Calculated properties

With PET-OMat-S (machine-learned potential), we obtain for Fe substituting for Pt in PtCuAl3 (P3m1) (under +2% of biaxial strain in the (0001) plane, 1 in 9) a ΔE_sub of 1.47 eV.
With PBEsol, we obtain for a V_Zn× center in Zn₂GeO₄ (zinc germanate) (I4̄2d) (calculated in a cell of 28 atoms) a total magnetization of the cell of 2 Bohr magnetons and a highest spin moment of any atom of 0.212 Bohr magnetons.
With PBEsol, we obtain for B substituting for Ge (6-fold site) in Ge3Si3N8 (Imm2) (1 in 6) a calculated largest spacing between adjacent energy levels near the Fermi level of 1.540 eV and a calculated energy gap between occupied and unoccupied states of 0.000 eV.
Calculations on Ti₂NbTa₂C₅ (C2/m) with PET-OMat-S (machine-learned potential) yield a shear modulus (VRH average) of 178.8 GPa and a Hill-averaged Young's modulus of 442.0 GPa.